Simulation summary

| compound | symmetry | case | theory | remark | result |
|---|---|---|---|---|---|
| Ti2B | R3m, rhombohedral | - | r²SCAN | without LO-TO splitting | top optical phonon 960 cm⁻¹ |
| NbHfC | P3m1 | on the lattice of NbWC | MS2 | - | density of states within about 0.2 eV of the Fermi level 0.744 states/eV per atom; mean Fermi velocity 3.526 10⁵ m/s |
| Sr2AsI | R-3m, rhombohedral | - | r²SCAN | doubtful: two programs disagree under PBEsol | lattice constant c 23.54 Å |
| CaY2InS | P4/mmm, tetragonal | - | WC | - | density of states within about 0.2 eV of the Fermi level 0.422 states/eV per atom; shear modulus (Hill average) 38.29 GPa; Young's modulus (Hill average) 95.07 GPa; elastic constant C11 168.0 GPa; elastic constant C12 18.18 GPa; elastic constant C13 12.25 GPa |
| Li2PtH4 | I4/mmm, tetragonal | - | HSE06 | - | density 5.379 g/cm³; mean distance to the nearest neighbour 1.806 Å; lattice constant a 4.783 Å; lattice constant c 5.748 Å; mean distance from the Li site to its 8 nearest neighbours 2.220 Å |
| ScWN3 | P21/m, monoclinic | - | GGA-PBEsol | - | mean electron mass 0.68 electron masses |
| Sr2Ni2Ru2Si3Ge | C2, monoclinic | - | HSE12s+SOC | - | volume 17 Å³ per atom |
| ScTaO4 (scandium tantalate) | C2/c, monoclinic | -2.4% biaxial strain in the (001) plane | r²SCAN | - | volume 11 Å³ per atom |
| MgO | Fm-3m | +1% uniaxial strain along [111] | WC | - | energy relative to the unstrained cell 0.977 meV/atom; uniaxial stress, positive in tension 3.321 GPa |
| LaAu2B2C | I4/mmm | - | MACE-MPA-0 (machine-learned potential) | - | volume 15 Å³ per atom |
| ScCu2GaO4 | P-3m1, trigonal | - | r2SCAN+D3(BJ)-ATM | - | mean electron mass 0.50 electron masses |
| CaCuAs | P63/mmc | - | GGA-PBEsol | - | calculated band gap 0.0 eV |